The reaction O-[C3H9Si]* + Hf(OtBu)4 → O-Hf(OtBu)3* + [C3H9Si]OtBu (Hf(OtBu)4 = tetrakis(tert-butoxo)hafnium) at a full inhibitor layer of (dimethylamino)trimethylsilane (bound by SiMe3(NMe2) + H* → SiC3H9* + C2H7N; 2.5 per nm²) on a-HfO2 slab with 6.7 surface OH per nm² (at a gas pressure of 10 Pa, in a 1.19 nm² simulation cell) was studied in transition-state theory on ωB97M-V//r2SCAN+rVV10 (remark: not checked against measurements; crowded by its periodic images; one patch of a glass that a learned potential made; with estimated vibrations), where its base-10 logarithm of the unimolecular rate constant from the adsorbed state in s⁻¹ at 250 °C equals -6.8.